DFT results

1. LaTeF (P63/mmc), electrons: HSE06 + spin-orbit coupling 300 K Seebeck coefficient when doped to 1e+18 carriers per cubic centimeter -332 μV K⁻¹, 300 K Seebeck coefficient when doped to 1e+19 carriers per cubic centimeter -152 μV K⁻¹, 300 K Seebeck coefficient when doped to 1e+20 carriers per cubic centimeter -42 μV K⁻¹
2. ordered Mg0.5Hg0.5Te (P-4m2), electron transport: HSE06 + spin-orbit coupling 300 K Seebeck coefficient when doped to 1e+18 carriers per cubic centimeter -215 μV K⁻¹, 300 K Seebeck coefficient when doped to 1e+19 carriers per cubic centimeter -73 μV K⁻¹, 300 K Seebeck coefficient when doped to 1e+20 carriers per cubic centimeter -39 μV K⁻¹
3. Ca2GaGeP (P21/m), holes: HSE06 + spin-orbit coupling 300 K Seebeck coefficient when doped to 1e+18 carriers per cubic centimeter 359 μV K⁻¹, 300 K Seebeck coefficient when doped to 1e+19 carriers per cubic centimeter 173 μV K⁻¹, 300 K Seebeck coefficient when doped to 1e+20 carriers per cubic centimeter 53 μV K⁻¹
4. LaCuOTe (P4/nmm), electron transport: r2SCAN + spin-orbit coupling 300 K Seebeck coefficient when doped to 1e+18 carriers per cubic centimeter -424 μV K⁻¹, 300 K Seebeck coefficient when doped to 1e+19 carriers per cubic centimeter -232 μV K⁻¹, 300 K Seebeck coefficient when doped to 1e+20 carriers per cubic centimeter -80 μV K⁻¹, 300 K Seebeck coefficient when doped to 1e+21 carriers per cubic centimeter -61 μV K⁻¹
5. YAgSe2 (P212121), electron transport: HSE06 + spin-orbit coupling 300 K Seebeck coefficient when doped to 1e+18 carriers per cubic centimeter -549 μV K⁻¹, 300 K Seebeck coefficient when doped to 1e+19 carriers per cubic centimeter -353 μV K⁻¹, 300 K Seebeck coefficient when doped to 1e+20 carriers per cubic centimeter -173 μV K⁻¹, 300 K Seebeck coefficient when doped to 1e+21 carriers per cubic centimeter -48 μV K⁻¹
6. Cu2HgSnSe3S (Cm), holes: r2SCAN + spin-orbit coupling (remark: The undoped crystal's own electrons and holes change the coefficient by 10 μV/K or more up to 10¹⁹ per cm³ at 300 K, up to 10²⁰ at 600 K and up to 10²⁰ at 900 K, and the second set's often at heavier doping and lower temperature too. Those values, of which some even have their sign reversed, hang on the gap, and on giving electrons and holes the same relaxation time. r2SCAN can close a real gap. HSE06 gives these bands a gap of 0.40 eV) 300 K Seebeck coefficient when doped to 1e+18 carriers per cubic centimeter -44 μV K⁻¹, 300 K Seebeck coefficient when doped to 1e+19 carriers per cubic centimeter 98 μV K⁻¹, 300 K Seebeck coefficient when doped to 1e+20 carriers per cubic centimeter 174 μV K⁻¹, 300 K Seebeck coefficient when doped to 1e+21 carriers per cubic centimeter 63 μV K⁻¹
7. CsAlO2 (Fd-3m), electron transport: r2SCAN + spin-orbit coupling 300 K Seebeck coefficient when doped to 1e+18 carriers per cubic centimeter -360 μV K⁻¹, 300 K Seebeck coefficient when doped to 1e+19 carriers per cubic centimeter -175 μV K⁻¹, 300 K Seebeck coefficient when doped to 1e+20 carriers per cubic centimeter -61 μV K⁻¹, 300 K Seebeck coefficient when doped to 1e+21 carriers per cubic centimeter -84 μV K⁻¹
8. BaPd2Se4 (P21/m), electron transport: HSE06 + spin-orbit coupling 300 K Seebeck coefficient when doped to 1e+18 carriers per cubic centimeter -449 μV K⁻¹, 300 K Seebeck coefficient when doped to 1e+19 carriers per cubic centimeter -254 μV K⁻¹, 300 K Seebeck coefficient when doped to 1e+20 carriers per cubic centimeter -88 μV K⁻¹, 300 K Seebeck coefficient when doped to 1e+21 carriers per cubic centimeter -17 μV K⁻¹